r2SCAN+rVV10 gives a single Cu adatom at a close-packed step of Cu(100) a distance to the nearest Cu atom at the step's foot of 2.38 Å, a Bader charge at the step's foot of 0.00 e and an absolute Hirshfeld spin magnetic moment at the base of the step of 0.00 μB.